Pd6Si (P4/mmm); PBEsol; density of electronic states g(E) within roughly 0.2 eV on either side of the Fermi level 0.616 states/eV per atom
C54 titanium digermanide, -0.5% (010) biaxial strain; rVV10+SOC; density of electronic states g(E) within roughly 0.2 eV on either side of the Fermi level 0.384 states/eV per atom; energy relative to the unstrained structure 0.816 meV/atom; half-trace of the in-plane stress tensor (compression negative) -1.577 GPa
TaWNiAl5 (Pmm2); LDA; density of electronic states g(E) within roughly 0.2 eV on either side of the Fermi level 0.474 states/eV per atom
Au4Si3Sb (I4/mmm); PBEsol; density of electronic states g(E) within roughly 0.2 eV on either side of the Fermi level 0.409 states/eV per atom
MnNiSeS (Pmm2), [010] axis strained uniaxially by +1%; r2SCAN+rVV10; density of electronic states g(E) within roughly 0.2 eV on either side of the Fermi level 0.483 states/eV per atom; average electron speed at the Fermi level 3.384 10⁵ m/s; energy relative to the unstrained structure 0.708 meV/atom; σ_uniaxial (tensile > 0) 1.369 GPa
FePt2Pd6 (C2/m), +3% [001]/[010] shear strain; r2SCAN; density of electronic states g(E) within roughly 0.2 eV on either side of the Fermi level 0.894 states/eV per atom; spin polarization near the Fermi level -23.67 %; largest atomic spin magnetic moment 3.610 μ_B; energy relative to the unstrained structure 3.917 meV/atom; shear stress σs 2.821 GPa
HfVS4 (C2/m), lattice fixed to that of HfSnS4; r2SCAN+D3(BJ); density of electronic states g(E) within roughly 0.2 eV on either side of the Fermi level 0.449 states/eV per atom; spin polarization near the Fermi level 85.10 %; largest atomic spin magnetic moment 1.328 μ_B
CaCu (Pm-3m), lattice fixed to that of CaZn; LAK; density of electronic states g(E) within roughly 0.2 eV on either side of the Fermi level 0.789 states/eV per atom; average electron speed at the Fermi level 6.100 10⁵ m/s